We ran DFT-HSE06 on GeLiNaO<sub>3</sub> (C2, No. 5) and found that its computed band gap is 5.12 eV.
We ran PBEsol+DMFT at 600 K with a fixed double counting, paramagnetic on Co<sub>7</sub>Li (Im-3m, No. 229) (double counting: fixed, kelvin: 600) and found that its energy gap from paramagnetic DMFT is 0.0 eV, its correlation-induced mass enhancement calculated with DMFT is 3.3, its Sommerfeld coefficient γ per formula unit from DMFT is 250.1 mJ/(mol K²), its maximum persistent local magnetic moment along one axis in the paramagnetic state (DMFT) is 1.1 μ_B and its largest instantaneous local magnetic moment along one axis from DMFT is 1.68 μ_B.
When CaH<sub>6</sub>KRh (F-43m, No. 216) is calculated with DFT-r2SCAN, the volume is 11.8 Å3/atom.
When N2TeS3 (Pnma) is calculated with r2SCAN+D4, the ρ is 3.05 g/cm³ and the decomposition energy (negative if stable) is 503 meV per atom.